Calculated properties

Crystal; Space group; System; Functional; Result
YRu2Si2; I4/mmm; -; PET-OMat-S (machine-learned potential); lowest zone-center optical phonon frequency (negative if imaginary) 135.5 1/cm
Pb2SnTiO6; P4mm; (001) in-plane biaxial strain of +1%; r²SCAN; calculated minimum direct band gap 2.748 eV
Hg4Zn4S7Se; P3m1; -; Stillinger-Weber (force field); bulk modulus B 81 GPa
Pb4Sn3Te7; C2/m; +1% uniaxial strain parallel to [100]; MS2; calculated minimum direct band gap 0.342 eV